Si(110)/SiO2 interface (model A, ε = -0.1%) with Si hopping via O-Si⁴⁺-O around site 8 (θ(Si-O-Si) = 129°, 153°); r2SCAN (VASP, relaxed, arrangements: 8, force limit: 0.015); formation energy relative to the atom in crystalline Si: 3.75 eV